Computed values

[ωB97M-V/C-PCM//B3LYP-D4] ClO⁻-driven aqueous oxidation of Si-H in the Si(OSiH3)(SiH3)2-H model cluster of native silicon oxide, 1 M etchant, +3 explicit H2O, multi-step oxidation (remark: this method missed its lab check; only the oxidant's O transfer was searched, and its Cl transfer may be much faster): overall free-energy barrier ΔG‡ (25 °C, largest climb from the reactants or any earlier minimum) = 61.9 kJ/mol, log10 of the Eyring rate constant per bond (s⁻¹) at 25 °C and 1 M etchant = 1.9
[r2SCAN+rVV10] (0001) face of beta-Si3N4 carrying 6.0 NH2 sites and 6.0 NH sites per nm², band of the antisymmetric N-H stretch of NH2 bonded to Si (one mode per cell) at the reacting site before the step N-H* + N-Hf(NH2)3* → (N)2Hf(NH2)2* + NH3 (earlier: HfCl4 binds at N-H and loses Cl as HCl, then NH3 replaces the grafted group's Cl with NH2, releasing HCl (three times)), 1.5 nm² supercell: mean length of the bonds involved in the stretch = 1.013 Å, Cartesian interatomic force constant along the bond = 41.4 eV/Å²
[BEEF-vdW on rev-vdW-DF2 geometries] clean β-Mo2N(001), ordered monolayer of the carboxylic acid C19H38O2 (R-COOH → RCOO* + ½ H2, R = octadecyl), Γ = 5.54 molecules nm⁻², 1/cell (remark: this kind of calculation missed its lab check; r2SCAN+rVV10's magnetism here may be an artefact; such changes were mostly too negative): work function difference (coated minus uncoated) = -0.82 eV
[ωB97M-V/SMD//B3LYP-D4 with no outer waters] aqueous conversion of [Te(C6H6O7)(OH)2(H2O)] (distorted octahedral, singlet, ligand bound by 1 alcohol O and 2 carboxyl O, protonated at carboxyl O ×2) to [Te(C6H6O7)(OH)2] (square pyramidal, singlet, ligand bound by 1 alcohol O and 2 carboxyl O, protonated at carboxyl O ×2), balanced by liquid water; ligand, in any protonation state: citrate (remark: not checked against measurements): standard Gibbs free energy change at 25 °C = -20.6 kJ/mol
[r2SCAN + transition-state theory] F_i defect in amorphous In-Ga oxide, cation ratio In:Ga = 3:1, mean value over the sites (remark: a learned potential made the glass; not checked against measurements; a lower hop is often missed; one hop doesn't show how mobile it is): log10 of the lowest-barrier hop rate per second, charge -1, F moving to another site, at 100 °C = 0.2, log10 of the lowest-barrier hop rate per second, charge -1, F moving to another site, at 250 °C = 3.8, log10 of the lowest-barrier hop rate per second, charge -1, F moving to another site, at 400 °C = 5.8
[r2SCAN meta-GGA] wurtzite GaN [P63mc], Zn on Ga's site next to a vacancy of Ga, net spin 3 μB at charge -1 and 2 μB at charge -2 (remark: the spin is unsure; the pair isn't bound at some charges; from an extrapolated curve; such barriers missed their lab check, and real ones can be far lower): E_b,n (classical, CC diagram, q = -1 before capture) = 0.35 eV, classical hole capture barrier at charge -2 from the configuration coordinate diagram = 0.69 eV
[RPBE ΔSCF on r2SCAN+rVV10 geometries] bare Mo(110), surface Mo atom (bonded to 10 Mo, and to Hf of the adsorbate; 0.1 Å below the adsorbate-free surface's top heavy atom) beside intact adsorbed Hf(OtBu)4, coverage 0.65 per nm² (remark: its lab check passed, but had no case like this): E_B(Mo 3d5/2) (E_F = 0, calibrated to one experimental line) = 227.42 eV, ΔE_B(Mo 3d5/2) relative to the substrate line = -0.47 eV
[r2SCAN+rVV10] hydroxylated α-cristobalite SiO2(101) (single silanols, 4.9 OH/nm²), band of the torsion of OH bonded to Si (mixed with the bend of OH bonded to Al; one mode per cell) at the reacting site before the step Al-O-H* + Hf(NMe2)4 → Al-O-Hf(NMe2)3* + HNMe2 (earlier: AlMe3 monomer binds at O-H and loses Me as CH4, then H2O replaces the grafted group's Me with OH, releasing CH4 (twice)), 1.6 nm² supercell: share of the assigned vibration in the band = 65 %